Calculated properties

crystal	space group	system	method	remark	work function [eV]
Pd5Ag	-	(010) film, about 12 Å thick, with Ni for the outermost Pd	DFT (PBEsol)	-	4.83
GaCuY2	-	slab model of the (110) surface, thickness ≈ 7 Å	DFT (r2SCAN)	-	3.70
ZrVSe4	P2/m	sheet, 1 layer	rVV10	-	5.58
Ag8Cu	-	(100) film, about 9 Å thick ({731} on the underlying cubic axes), with Zn for the outermost Ag	BEEF-vdW	-	4.30
Zn2Ca3Si4 (010)	#12	6.1 Å thick	HSE12s	doubtful: the cell's symmetry or starting geometry may have kept it from a lower structure	3.77
AgSr8 (001)	#139	8.8 Å thick	r2SCAN+D4	doubtful: the k-mesh, or the interpolation on it, may be too coarse	2.64
AlCu2Sc3 (101)	#123	9.2 Å thick	WC	-	2.98
Co2CaSi2N (100)	#139	5.5 Å thick	hybrid DFT (HSE06)	-	4.33
Sc2Ag3	I4/mmm	(110) surface, 9.8 Å film	DFT (PBEsol)	-	4.00
GaCuPt2 (100)	#139	7.9 Å thick	DFT-LDA	-	5.17
Ga2Pt2Ca	-	slab model of the (100) surface, ≈8-Å-thick layer with the outermost Ca substituted by Ba, indices in the ordered crystal's lattice basis	vdW-DF3-opt2	-	3.64
NiCuZnAl	F-43m	(110) surface, 6.1 Å film	DFT-LDA	-	4.80